Calculated properties

SnBi (space group Cmce, #64), uniaxial [010] strain of -2.25%, laterally clamped | RPBE | calculated E_g 0.0 eV
Co2Ge (space group Pnma, #62) | MACE-MPA-0 (machine-learned potential) | V/N 12 Å³ per atom
SrY2Si2 (space group P4mm, #99), with the lattice vectors of SrSc2Si2 | GGA-PBEsol | calculated E_g 0.0 eV
AlSb (space group Cmcm), -3% uniaxial strain along [010] | r2SCAN+D3(BJ)+SOC | density of states within about 0.2 eV of the Fermi energy 0.354 states/eV per atom | ΔE vs. the undeformed cell 1.518 meV per atom | uniaxial stress (+ tensile, − compressive) -0.870 GPa
Zn2Ge2AsP3 (space group C2, #5), under 4.5 GPa | PBE+D3 | electron effective mass 0.37 mₑ
LaY3Pt4Bi4 (space group Cm) | PET-OMAD-S (machine-learned potential) (remark: without LO-TO splitting) | ω_max(Γ) 174 1/cm
Mg2ZnO3 (space group I4/mmm, #139), uniaxial strain ∥ [100]: +0.8% | SevenNet-0 (machine-learned potential) | V/N 10 Å³ per atom
TiCo2Cu (space group P3m1) | EAM (force field) | lowest zone-centre optic mode frequency (negative when imaginary) 81.51 1/cm
BC8 Ge, under 1 GPa | GFN1-xTB (tight binding) | lowest zone-centre optic mode frequency (negative when imaginary) 73.85 1/cm
MoSeTe, sheet, +4.5% biaxial strain in its plane | WC (remark: doubtful) | density of states within about 0.2 eV of the Fermi energy 0.293 states/eV per atom
BiSbSeTe2 (space group R3m, #160), biaxially strained by +3.6% in the (0001) plane | PBEsol+D3(BJ) | lowest zone-centre optic mode frequency (negative when imaginary) 49.74 1/cm
Pb2ZrTiO6 (space group P4mm, #99) | GGA-PBEsol (remark: doubtful: it includes the strain energy of another functional's geometry) | formation energy from the elements -2.4 eV per atom